Simulation summary

La₇Al in Fm3̄m
functional: HSE06
DOS near EF (about ±0.2 eV): 0.978 states/eV per atom

SrMg₂Cu₂ in I4/mmm
functional: PBEsol
DOS near EF (about ±0.2 eV): 0.565 states/eV per atom
G_Hill: 19.03 GPa
E_VRH: 50.29 GPa
elastic modulus C11: 64.49 GPa
elastic modulus C12: 35.93 GPa
elastic modulus C13: 37.65 GPa

Zr₃Rh₂In₃ in P6̄2m
functional: HSE06
DOS near EF (about ±0.2 eV): 0.335 states/eV per atom

ReIr3 in P63/mmc
functional: AM05
remark: doubtful
DOS near EF (about ±0.2 eV): 0.757 states/eV per atom